We ran PBE0-D3(BJ)/SMD//B3LYP-D4 on the aqueous cleavage of the V-O bond of VO(OH)2-OVO(OH)2 (a cluster model of V2O5) by H2O2 (keeping its O-O bond) (3 further explicit waters, etchant at 1 mol/L, a path on which the metal first binds the new group) (remark: this method missed its lab check; the change with temperature is unreliable; the metal has fewer neighbors than in many solids, so may react far more easily than its film; the metal may hold too few waters; ωB97M-V's barriers on metals are below measured ones; forms with a further bridge, which can be much lower, were left out) and found that its log10 of the Eyring rate per bond in s⁻¹ (80 °C, 1 mol/L of etchant) is 3.3.
When CF<sub>3</sub>C(O)O(ads) → CF<sub>3</sub>CO(ads) + O(ads) on the Ir(211) surface is calculated with RPBE//rev-vdW-DF2 (remark: not checked against measurements), the reaction energy (each species adsorbed separately) is -0.03 eV.
When the reaction MoCp2H2 → MoH(C5H5)2* + H* (MoCp2H2 = bis(cyclopentadienyl)dihydridomolybdenum) at a full inhibitor layer of bis(dimethylamino)dimethylsilane (bound by SiMe2(NMe2)2 → SiC6H17N2* + ½ H2; 2.0 per nm²), less one molecule per cell, on clean molybdenum (110) surface (1.54 nm² supercell, gas pressure 10 Pa) is calculated with transition-state theory on optB88-vdW//r2SCAN+rVV10 (remark: not checked against measurements; with estimated vibrations), the Arrhenius activation energy of the reaction from the adsorbed state (250 °C) is 0.40 eV, the log10 of the rate constant of the reaction from the adsorbed state in s⁻¹ (250 °C) is 9.3, the log10 of the reverse rate constant in s⁻¹ (250 °C) is 5.9 and the log10 of the reaction probability per collision (250 °C) is 0.0.
We ran rev-vdW-DF2 on NiO(tmeda) adsorbed on Ni(111) (tmeda: tetramethylethylenediamine) and found that its shortest bond from adsorbate Ni to surface Ni is 2.48 Å, its shortest bond from adsorbate O to surface Ni is 1.87 Å, its longest Ni-N bond length within the adsorbate is 2.09 Å, its longest C-N bond length within the adsorbate is 1.49 Å, its C-C bond length within the adsorbate is 1.51 Å and its Ni-O bond length within the adsorbate is 1.83 Å.
We ran r2SCAN-D4//ωB97X-D3(BJ) on the removal of OAc from gaseous HfCl<sub>3</sub>(OAc) to leave HfCl<sub>3</sub> (remark: not checked against measurements) and found that its bond dissociation energy at 0 K is 5.35 eV.
We ran CCSD(T)//ωB97X-D3(BJ) on dissociative electron attachment to gas-phase HfH<sub>2</sub>F<sub>2</sub> yielding HfH<sub>2</sub>F⁻ + F (remark: not checked against measurements; spin-contaminated) and found that its thermochemical threshold energy at 0 K is 6.53 eV.
When gaseous ZrCl(OMe)3 (name: chlorotrimethoxozirconium) is calculated with PBE0-D3(BJ)//ωB97X-D3(BJ) (remark: not checked against measurements), the vertical ionization energy is 9.62 eV and the adiabatic ionization energy is 9.29 eV.
We ran r2SCAN+rVV10 on a superlattice of alternating rutile TiO<sub>2</sub> and SnO<sub>2</sub> layers in the (001) orientation (7 and 1 cation planes in turn, stress-free, space group Pmna) (remark: not checked against measurements) and found that its share of O in the valence band edge is 0.98, its share of Ti in the conduction band edge is 0.93 and its share of O in the conduction band edge is 0.05.
When W(CO)<sub>6</sub> adsorbed on unsupported graphene (intact molecule, surface coverage 0.77 nm^-2) is calculated with RPBE-D3//r2SCAN+rVV10 (remark: not checked against measurements), the adsorption energy (negative if bound) is -0.39 eV.
We ran DFT-PBEsol on a pseudomorphic Au film on W(110) (remark: the same calculation in r2SCAN+rVV10 missed its lab check on wetting) and found that its energy per atom to add monolayer 1 from the unstrained bulk metal (negative if it wets) is -0.64 eV, its energy per atom to add monolayer 2 from the unstrained bulk metal is -0.07 eV, its energy per atom to add monolayer 3 from the unstrained bulk metal is 0.03 eV, its change in surface energy from the first monolayer, against the bulk metal is -1.45 J/m², its binding energy per atom of the first monolayer against free atoms (positive if bound) is 4.37 eV and its energy per atom to bury the first monolayer under the substrate's top layer is 1.63 eV.
When the removal of one surface atom as ZnBr2(g) on rearranged variant of OH/a-InGaZnO<sub>4</sub> after 6.9 Br-for-OH substitutions per nm² (surface area of 1.16 nm² per cell) is calculated with RPBE//r2SCAN+rVV10 (remark: not checked against measurements; a rebuilt layer, which a real surface needn't reach; an upper bound; one patch of a glass that a learned potential made), the removal energy (at the easiest site found, with any ligands taken from the surface) is 0.42 eV.
When the gas-phase reaction ZnH(vinyl) → Zn + C2H4 is calculated with ωB97M(2)//PBE0-D3(BJ) (remark: not checked against measurements), the reaction enthalpy at 298 K is -27.2 kJ/mol.
When the reaction Ru(dmbd)(CO)2* + H2 → Ru(dmbd)(CO)2(H2) (which leaves the surface) on amorphous HfO<sub>2</sub> (6.7 OH/nm²) after the reaction Ru(dmbd)(CO)<sub>3</sub> → Ru(dmbd)(CO)<sub>2</sub>* + CO (A = 1.19 nm² per cell) is calculated with ωB97M-V//r2SCAN+rVV10 (remark: not checked against measurements; one patch of a glass that a learned potential made; the precursor's own reaction is doubtful; the reference surface relaxed to a lower form), the reaction energy (from the separated reactants to the adsorbed products) is -0.26 eV, the reaction energy (from the separated reactants to the separated products) is 0.87 eV and the desorption energy of the gaseous product is 1.13 eV.
We ran PBE0-D3(BJ)//ωB97X-D3(BJ) on the gas-phase dissociative electron attachment e⁻ + Te(OH)(OMe) → Te(OMe) + OH⁻ (remark: not checked against measurements) and found that its thermochemical threshold energy at 0 K is 1.19 eV.
We ran DFT-HSE06 on a native O interstitial in tetragonal rutile SnO<sub>2</sub> (global-minimum configuration found for each charge state) (remark: not checked against measurements) and found that its relaxation volume (charge 0) is 6.1 Å³, its slope of the formation energy with tensile biaxial strain in the (001) plane (charge 0) is -53 meV/% and its slope of the formation energy with tensile strain under uniaxial stress along [100] (charge 0) is -11 meV/%.
We ran DFT-r2SCAN on the La_Al substitution in the Mo(110)/amorphous Al<sub>2</sub>O<sub>3</sub>/Mo(110) sandwich containing 6.2 extra O per nm² (N = 8.9×10¹³ cm⁻², a-Al<sub>2</sub>O<sub>3</sub> site coordinated to 4 O, 9.1 Å from the electrode's outermost plane at interface 2) (remark: one site in one model; the defect moves or rebonds away from this site; includes a wider rearrangement of the stack; not checked against measurements) and found that its formation energy at the electrode's Fermi level (against double hcp La and fcc Al) is 1.17 eV.
We ran HSE06 on r2SCAN geometries on an O atom (bonded to 2 In and 1 Ga; 3.29 Å from the defect) at interstitial H (charge +1; as a hydroxyl; nearest metals In at 2.6 Å, In at 2.7 Å, In at 2.8 Å, Ga at 2.8 Å and In at 3.0 Å) in amorphous In-Ga-Zn-O (In:Ga:Zn = 3:1:1) (remark: such values missed their lab check; a learned potential made the glass) and found that its quadrupole coupling C_Q of ¹⁷O is 6.25 MHz.
When an isolated pair of neutral V and Os atoms (lowest electronic state found, relative to the separate atoms) is calculated with scalar-relativistic PBE0 (remark: not checked against measurements; lacks spin-orbit coupling, which matters here), the interaction energy (1 Å apart) is 125.9 eV, the interaction energy (1.1 Å apart) is 72.58 eV, the interaction energy (1.2 Å apart) is 40.62 eV, the interaction energy (1.3 Å apart) is 21.31 eV, the interaction energy (1.4 Å apart) is 9.952 eV and the interaction energy (1.5 Å apart) is 3.461 eV.
When a Pbcn TiO<sub>2</sub> (100) slab model (α-PbO<sub>2</sub> prototype, 6 cation layers, no substrate) (Miller indices referred to a 4.5 × 5.5 × 4.9 Å cell, clean surface) is calculated with PBEsol on r2SCAN+rVV10 geometries (remark: not checked against measurements; these methods wrongly put other TiO2 phases below rutile), the energy relative to the bulk rutile (P42/mnm) phase is 340.0 meV per cation and the energy of the crystal that it was cut from relative to the bulk rutile (P42/mnm) phase is -23.0 meV per cation.
We ran r2SCAN+rVV10 on SiH<sub>2</sub>Cl<sub>2</sub> adsorbed at the bare (100) facet of TiN (intact molecule, surface coverage 0.86 nm^-2) (remark: at best metastable, as a reacted form is lower in r2SCAN+rVV10) and found that its shortest bond from adsorbate Cl to surface Ti is 2.64 Å, its shortest bond from adsorbate Si to surface N is 1.73 Å, its largest change in Si-Cl bond length on adsorption is 0.179 Å and its largest change in Si-H bond length on adsorption is 0.064 Å.
We ran r2SCAN+rVV10 on rutile TiO<sub>2</sub> with 1 Ti replaced by Sr and 2 by Ta in a supercell of 8 formula units (most stable ordering identified (Cm), optimized at zero stress) (remark: not checked against measurements) and found that its effective coordination number of Ta is 5.4, its largest displacement of Ta from its ideal site is 0.25 Å, its mean bond length of Sr is 2.363 Å, its shortest bond of Sr is 2.348 Å, its effective coordination number of Sr is 6 and its largest displacement of Sr from its ideal site is 0.08 Å.
We ran PBEsol on r2SCAN geometries on interstitial Au in amorphous Zr<sub>61</sub>Ni<sub>39</sub> (initial guess: largest voids, structure relaxed, mean across sites) (remark: not checked against measurements; a learned potential made the glass) and found that its solution energy (against bulk Au) is -0.85 eV and its solution energy at the easiest hop's saddle (against bulk Au) is 0.06 eV.
When 4-atom Pd nanocluster on adsorbate-free beta-Mo<sub>2</sub>N(001) (most stable configuration found, no reaction with the surface) is calculated with r2SCAN+rVV10 (remark: this method missed its lab check; the slab's magnetism may be an artefact; this method wrongly makes the bulk metal magnetic), the energy per atom relative to the bulk metal is 0.08 eV.
We ran rev-vdW-DF2//r2SCAN+rVV10 on the reaction B2H6 → B2H5* + H* (in which further bonds part too, opening one of the surface's Si-O bonds) on dried amorphous SiO<sub>2</sub> with 1.4 × 10¹⁴ free OH/cm² and strained, exposed surface Si (A = 1.45 nm² per cell) (remark: not checked against measurements; one patch of a glass that a learned potential made; other bonds change too; the slab has a lower form) and found that its reaction energy (from the separated reactants to the adsorbed products) is -1.53 eV.
We ran optB88-vdW//rev-vdW-DF2 on the reaction dmpd* → CH3C(CH2)CHC(CH2)CH2* + H* on Ru(10-15) (dmpd: 2,4-dimethylpentadienyl) (remark: the same calculation in rev-vdW-DF2 missed its lab check) and found that its activation barrier from the adsorbed reactant is 0.84 eV.
When the reaction SiCl* + H* → HCl* + Si* on Si-terminated tetragonal WSi2(112) is calculated with r2SCAN+rVV10//rev-vdW-DF2 (remark: the same calculation in rev-vdW-DF2 missed its lab check), the activation barrier from the separately adsorbed reactants is 1.88 eV.
When the Ag⁺ + PF<sub>3</sub> dissociation channel of gaseous Ag(PF<sub>3</sub>)⁺ is calculated with ωB97M-V//ωB97X-D3(BJ) (remark: not checked against measurements), the dissociation energy at 0 K is 1.02 eV.
We ran r2SCAN+rVV10//rev-vdW-DF2 on SiOC(CF<sub>3</sub>)(CHC(CF<sub>3</sub>)(O))/Rh(111) (remark: the same calculation in rev-vdW-DF2 missed its lab check; the slab's lower magnetic state isn't used) and found that its formation energy (against H2O(g), CH4(g), SiH4(g), HF(g) and H2(g)) is 6.67 eV.
When the N–N complex (N<sub>O</sub>–N<sub>O</sub>) in copper oxide (Cu<sub>2</sub>O) (Pn-3m) (charge -1, D2d symmetry, atom: one of the defect's two N, with 4 Cu as neighbours) is calculated with DFT-r2SCAN (remark: a nearby empty level may soften the modes too much), the single-atom (Einstein) wavenumber (stiffest axis, with all other atoms held) is 645 cm-1, the single-atom (Einstein) wavenumber (middle axis, with all other atoms held) is 642 cm-1 and the single-atom (Einstein) wavenumber (softest axis, with all other atoms held) is 637 cm-1.
When near-interface Ge dangling bond (back bonds: 2 Ge, 1 O) in HfO<sub>2</sub> on Ge(001) (0.4 Å into the Ge from interface 2, the lower (001) face of Ge against HfO2, total charge 0, reaction: Ge• + H2 → Ge-H + H) is calculated with DFT-HSE06 (remark: one path at one site in one model; the released atom ends up bonded, not free; the start is hardly a minimum; not checked against measurements), the forward barrier is 0.02 eV.
When O_N at the 180° domain wall parallel to (21-30) in hexagonal wurtzite GaN (IDB* structure, kink-kink separation 2.5 cells, kink-mediated wall motion using the existing kinks, defect charge state q = +1, areal density 1/(87 Å²) on the wall) is calculated with r2SCAN on r2SCAN+rVV10 geometries (remark: not checked against measurements), the barrier for the same area of wall without the defect is 1.135 eV.
When SiH<sub>2</sub>CH<sub>3</sub>(ads) → CH<sub>3</sub>(ads) + SiH<sub>2</sub>(ads) on TiSi(210) (Si termination, cell axes b < c < a) is calculated with rev-vdW-DF2 (remark: not checked against measurements), the reaction energy (each species adsorbed separately) is 0.59 eV.